Calculated properties

Task: estimate the ωB97M-V//ωB97X-D3(BJ) result for the gas-phase reaction MoF6 + SiH3NHSiH3 → Mo(N(SiH3)2)F5 + HF (second reactant: a molecular model of an imide bridge; surface modeled: silicon nitride) (remark: not checked against measurements).
Answer: enthalpy of activation at 298 K (singlet pathway, from separated reactants) 79.8 kJ mol⁻¹

Q: What does PBE0-D3(BJ)//ωB97X-D3(BJ) give for the gas-phase protolysis Zn(C2H5)2 + HCOOH → Zn(C2H5)(HCOO) + C2H6 (remark: the same calculation in ωB97M-V missed its lab check on activation energies)?
A: The enthalpy of activation at 298 K (singlet pathway, from separated reactants) is -12.3 kJ mol⁻¹.

Task: estimate the optB88-vdW//PBE0-D3(BJ) result for the gas-phase reaction IrO2 → Ir + O2 (remark: the same calculation in ωB97M-V missed its lab check on main-group barriers; the saddle lies below the separated products).
Answer: one-step enthalpy of activation, 298 K 442.7 kJ mol⁻¹

Q: What does r²SCAN-D4//ωB97X-D3(BJ) give for the gas-phase ligand exchange MoOCl4 + SiH2I2 → MoOCl3I + SiH2ClI (remark: not checked against measurements)?
A: The enthalpy of activation at 298 K (singlet pathway, from separated reactants) is 75.5 kJ mol⁻¹.

Q: What does PBE0-D3(BJ) give for the gas-phase reaction Si(CH3)3(N(C(CH3)(NCH3))(CH3)) → HMe-amd + Si(CH2)(CH3)2 (HMe-amd: N,N'-dimethylacetamidine) (remark: the same calculation in ωB97M-V missed its lab check on main-group barriers; the saddle lies below the separated products)?
A: The one-step enthalpy of activation, 298 K is 259.9 kJ mol⁻¹ and the entropy change on activation at 298 K and 1 bar, one step is -12 J/(mol K).

Q: What does r²SCAN-D4//ωB97X-D3(BJ) give for the gas-phase ligand exchange Al(CH3CH(CH3)O)(CH3)2 + SiH2Cl2 → Al(CH3CH(CH3)O)(CH3)Cl + SiH2ClCH3 (remark: not checked against measurements)?
A: The enthalpy of activation at 298 K (singlet pathway, from separated reactants) is 58.4 kJ mol⁻¹.

Q: What does ωB97M-V//PBE0-D3(BJ) give for the gas-phase reaction Ge(OEt)4 → Ge(OH)(OEt)3 + C2H4 (remark: not checked against measurements)?
A: The Δ‡H at 298 K (one step) is 255.5 kJ mol⁻¹, the Δ‡G (one step, 298 K, 1 bar) is 252 kJ mol⁻¹, the Δ‡G (one step, 500 K, 1 bar) is 249 kJ mol⁻¹ and the Δ‡G (one step, 700 K, 1 bar) is 246 kJ mol⁻¹.

Task: estimate the PW6B95-D3(BJ)//ωB97X-D3(BJ) result for the gas-phase reaction of Rh(CH2CHCH2)(CO)2 with Si2H6 giving the oxidative-addition product Rh(CH2CHCH2)(SiH3)2(CO)2 (remark: the same calculation in ωB97M-V missed its lab check on activation energies).
Answer: enthalpy of activation at 298 K (singlet pathway, from separated reactants) 25.5 kJ mol⁻¹

Q: What does ωB97M(2)//PBE0-D3(BJ) give for the gas-phase reaction Al(CH3O)I2 → AlHI2 + HCHO (remark: the same calculation in ωB97M-V missed its lab check on main-group barriers; the saddle lies below the separated products)?
A: The one-step enthalpy of activation, 298 K is 183.9 kJ mol⁻¹.

Task: estimate the CCSD(T)//PBE0-D3(BJ) result for the gas-phase reaction Si(tBu)F3 → SiHF3 + Me2C=CH2 (remark: not checked against measurements).
Answer: Δ‡H at 298 K (one step) 354.2 kJ mol⁻¹

Q: What does PBE0-D3(BJ)//ωB97M-V give for the gas-phase reaction As(OEt)3 + H2O → As(OH)(OEt)2 + EtOH (remark: not checked against measurements; the barrier from the reactants' complex may be much higher)?
A: The one-step activation enthalpy at 298 K relative to the separated reactants is 90.8 kJ mol⁻¹.

Q: What does PBE0-D3(BJ) give for the gas-phase reaction Cr(iPr-amd)3 + H2O → Cr(OH)(iPr-amd)2 + HiPr-amd (iPr-amd: N,N'-diisopropylacetamidinato) (remark: not checked against measurements; the saddle lies below the separated products; the barrier from the reactants' complex may be much higher)?
A: The one-step activation enthalpy at 298 K relative to the separated reactants is 48.8 kJ mol⁻¹ and the single-step activation entropy from isolated reactants at T = 298 K, p = 1 bar is -171 J/(mol K).